Computed values

With r2SCAN+rVV10, we obtain for Te substituting for Ga in chalcopyrite AgGaSe2 (I-42d) (25% Te) a net spin magnetization integrated over the cell of 1 Bohr magnetons and a largest local magnetic moment (spin contribution) of 0.278 Bohr magnetons.

With LDA, we obtain for a neutral Br self-interstitial in ReCl2Br2 (Immm, #71) (30-atom supercell) a net spin magnetization integrated over the cell of 1 Bohr magnetons and a largest local magnetic moment (spin contribution) of 0.735 Bohr magnetons.